Simulation summary

According to r2SCAN+rVV10//rev-vdW-DF2, Mo(HF)NF3* dissociation to MoNF3* + HF* on β-Mo2N(001) (Mo/N termination) (remark: the same calculation in rev-vdW-DF2 missed its lab check) has an ETS − EIS, with the adsorbed reactant as initial state of 0.30 eV. According to optB88-vdW//rev-vdW-DF2, the reaction CHOH* → CH* + OH* on Rh(111) (remark: the same calculation in rev-vdW-DF2 missed its lab check) has an ETS − EIS, with the adsorbed reactant as initial state of 0.55 eV. At the rev-vdW-DF2 level, the reaction AlH2(CH3)* → AlH2* + CH3* on Al/Ni-terminated NiAl(110) (remark: this method missed its lab check) shows an ETS − EIS, with the adsorbed reactant as initial state of 0.83 eV and an apparent activation energy relative to the gas-phase reactant of -1.33 eV. According to optB88-vdW//rev-vdW-DF2, surface decomposition of CH3CH2CH2* to CH3CH2CH* + H* on the Al termination of θ-CuAl2(001) (remark: the same calculation in rev-vdW-DF2 missed its lab check) has an ETS − EIS, with the adsorbed reactant as initial state of 1.51 eV. According to optB88-vdW//rev-vdW-DF2, the surface reaction MoOCl4(a) → MoCl4(a) + O(a) on the Si termination of hexagonal MoSi2(10-11) (remark: the same calculation in rev-vdW-DF2 missed its lab check; it probably has a faster way to split; only an estimate, as no saddle converged; further bonds break past the saddle) has an ETS − EIS, with the adsorbed reactant as initial state of 0.69 eV and an apparent activation energy relative to the gas-phase reactant of -2.58 eV. According to rev-vdW-DF2, ScCl3(ads) → ScCl2(ads) + Cl(ads) on Al3Sc(111) with mixed Al/Sc termination (remark: this method missed its lab check) has an ETS − EIS, with the adsorbed reactant as initial state of 0.69 eV and an apparent activation energy relative to the gas-phase reactant of -2.28 eV. According to rev-vdW-DF2, SiF3_ad → SiF2_ad + F_ad on δ-Ni2Si (100) (Ni-terminated, axes b < a < c) (remark: this method missed its lab check) has an ETS − EIS, with the adsorbed reactant as initial state of 0.91 eV. According to r2SCAN+rVV10//rev-vdW-DF2, the reaction CO* → C* + O* on Sc/Si-terminated ScSi(010) (axes c < a < b) (remark: the same calculation in rev-vdW-DF2 missed its lab check; the program warned about an electronic state) has an ETS − EIS, with the adsorbed reactant as initial state of 0.65 eV and an apparent activation energy relative to the gas-phase reactant of -1.09 eV. At the optB88-vdW//rev-vdW-DF2 level, the reaction Mo((CH3)3CN)2(N(CH3)2)2* → Mo((CH3)3CN)(N(CH3)2)2* + (CH3)3CN* on Mo(110) precovered with 1.1 (CH3)3CN per nm² (surface cell area 1.75 nm²) (remark: the same calculation in rev-vdW-DF2 missed its lab check on clean surfaces' barriers; an adsorbed state may be short-lived; only an estimate, as no saddle converged) shows an ETS − EIS, with the adsorbed reactant as initial state of 0.58 eV. According to r2SCAN+rVV10//rev-vdW-DF2, the reaction Ta(CH3O)3(NH)* → Ta(CH3O)3N* + H* on N-terminated ε-TaN(10-11) (remark: the same calculation in rev-vdW-DF2 missed its lab check) has an ETS − EIS, with the adsorbed reactant as initial state of 0.80 eV. According to r2SCAN+rVV10//rev-vdW-DF2, the dissociation of adsorbed BH2 into adsorbed BH and H on Ni(111) (remark: the same calculation in rev-vdW-DF2 missed its lab check) has an ETS − EIS, with the adsorbed reactant as initial state of 0.18 eV. According to rev-vdW-DF2, the reaction C2H5* → CH3* + CH2* on Al-terminated γ-TiAl(110) (remark: this method missed its lab check) has an ETS − EIS, with the adsorbed reactant as initial state of 1.17 eV. At the rev-vdW-DF2 level, CHCC* → CHC* + C* on Ir(211) (remark: this method missed its lab check) shows an ETS − EIS, with the adsorbed reactant as initial state of 1.08 eV. According to rev-vdW-DF2, the reaction dmbd* → CH3C(CH)C(CH2)CH3* + H* on Ru/Si-terminated CsCl-type RuSi(110) (dmbd: 2,3-dimethylbutadiene) (remark: this method missed its lab check) has an ETS − EIS, with the adsorbed reactant as initial state of 1.22 eV and an apparent activation energy relative to the gas-phase reactant of -0.30 eV. At the rev-vdW-DF2 level, dissociation of adsorbed SiFI into SiI* and F* on Si-terminated C54 TiSi2(111) (remark: this method missed its lab check) shows an ETS − EIS, with the adsorbed reactant as initial state of 0.80 eV. At the optB88-vdW//rev-vdW-DF2 level, the reaction Rh(cyclo[CCHCHCHCH])(C2H4)2* → Rh(C2H4)2* + cyclo[CCHCHCHCH]* on Si-terminated MnP-type RhSi(011) (axes b < a < c) (remark: the same calculation in rev-vdW-DF2 missed its lab check; the saddle has no imaginary mode on a rigid slab; the barrier may be too low, as DFT didn't follow the whole path) shows an ETS − EIS, with the adsorbed reactant as initial state of 0.86 eV. According to r2SCAN+rVV10//rev-vdW-DF2, the reaction CN* → C* + N* on Si-terminated TiSi(210) (axes b < c < a) (remark: the same calculation in rev-vdW-DF2 missed its lab check) has an ETS − EIS, with the adsorbed reactant as initial state of 1.61 eV. At the optB88-vdW//rev-vdW-DF2 level, the reaction Ru(C6H6)(chd)* → Ru(chd)* + C6H6* on Al-terminated RuAl(100) (chd: 1,3-cyclohexadiene) (remark: the same calculation in rev-vdW-DF2 missed its lab check; only an estimate, as no saddle converged) shows an ETS − EIS, with the adsorbed reactant as initial state of 1.50 eV and an apparent activation energy relative to the gas-phase reactant of 0.75 eV. At the RPBE//rev-vdW-DF2 level, the reaction SiFI* → SiI* + F* on Si-terminated IrSi(011) (axes b < a < c) shows an ETS − EIS, with the adsorbed reactant as initial state of 0.50 eV. At the rev-vdW-DF2 level, cyclo[CCCHCH(O)CHCH]* → CCHCH(O)CHCHC* on Ru(10-15) (remark: this method missed its lab check) shows an ETS − EIS, with the adsorbed reactant as initial state of 0.86 eV. At the r2SCAN+rVV10//rev-vdW-DF2 level, CH3CH(CH3)N(a) → CH3C(CH3)N(a) + H(a) on the Si-terminated (111) face of CoSi2 (remark: the same calculation in rev-vdW-DF2 missed its lab check) shows an ETS − EIS, with the adsorbed reactant as initial state of 0.43 eV. At the optB88-vdW//rev-vdW-DF2 level, CH3OH* dissociation into CH3* and OH* on the Al/Ir-terminated IrAl(110) surface (remark: the same calculation in rev-vdW-DF2 missed its lab check) shows an ETS − EIS, with the adsorbed reactant as initial state of 1.55 eV and an apparent activation energy relative to the gas-phase reactant of 0.72 eV. At the RPBE//rev-vdW-DF2 level, the transfer of one fluorine atom from adsorbed Al(CH3CH(CH2)CH3)F2 to the Al/Co-terminated CoAl(110) surface leaving adsorbed Al(CH3CH(CH2)CH3)F shows an ETS − EIS, with the adsorbed reactant as initial state of 0.57 eV and an apparent activation energy relative to the gas-phase reactant of -0.16 eV. At the rev-vdW-DF2 level, the reaction CHOH* → CH* + OH* on Co(0001) (remark: this method missed its lab check) shows an ETS − EIS, with the adsorbed reactant as initial state of 0.61 eV. According to optB88-vdW//rev-vdW-DF2, AlF2I(a) → AlF2(a) + I(a) on the Al-terminated (110) face of Al3Ti (remark: the same calculation in rev-vdW-DF2 missed its lab check) has an ETS − EIS, with the adsorbed reactant as initial state of 0.28 eV and an apparent activation energy relative to the gas-phase reactant of -2.02 eV. At the rev-vdW-DF2 level, CH3C(C)CH3(a) → CH3C(C)CH2(a) + H(a) on the Si-terminated (10-12) face of TaSi2 (remark: this method missed its lab check) shows an ETS − EIS, with the adsorbed reactant as initial state of 0.82 eV. According to RPBE//rev-vdW-DF2, the elementary step CF3C(O)2CHC(CF3)O* + * → CHC(CF3)O* + CF3C(O)O* on Cu(111) has an ETS − EIS, with the adsorbed reactant as initial state of 0.64 eV. At the rev-vdW-DF2 level, the reaction cyclo[CH2CH2CH2CHCHCH]* → chd* + H* on Si-terminated Mo3Si(110) (chd: 1,3-cyclohexadiene) (remark: this method missed its lab check) shows an ETS − EIS, with the adsorbed reactant as initial state of 1.07 eV. According to optB88-vdW//rev-vdW-DF2, the reaction CO* → C* + O* on Ni/Si-terminated NiSi(010) (axes b < a < c) (remark: the same calculation in rev-vdW-DF2 missed its lab check) has an ETS − EIS, with the adsorbed reactant as initial state of 1.17 eV and an apparent activation energy relative to the gas-phase reactant of -0.03 eV. According to RPBE//rev-vdW-DF2, the reaction Ta(CH2)* → Ta* + CH2* on Al-terminated Al3Ta(110) (remark: the saddle has no imaginary mode on a rigid slab) has an ETS − EIS, with the adsorbed reactant as initial state of 1.50 eV. At the RPBE//rev-vdW-DF2 level, the elementary step W(CH3)4* + * → W(CH3)3* + CH3* on W(110) shows an ETS − EIS, with the adsorbed reactant as initial state of 0.04 eV. According to rev-vdW-DF2, the reaction SiClF2* → SiF2* + Cl* on Si-terminated NiSi2(111) (remark: this method missed its lab check) has an ETS − EIS, with the adsorbed reactant as initial state of 0.79 eV.